Compound	Space group	Case	Functional	Theoretical bandgap [eV]	expt.
corundum-type In2O3	R-3c	(11-20) surface, 11.0 Å film	HISS	2.87	bulk In2O3 (corundum (α), R-3c): optical gap 3.7 eV